DFT results

InN (F-43m), (110) surface, ending in InN over InN
functional: r2SCAN
outward displacement of the outermost In atoms relative to the slab centre: -0.19 Å
outward displacement of the outermost N atoms relative to the slab centre: 0.03 Å

Ca7 N9 Nb1 Si2 (P21/m, no. 11), (010) surface plane, top layer Ca, then 2 Ca
functional: r2SCAN
outward displacement of the outermost Ca atoms relative to the slab centre: -0.27 Å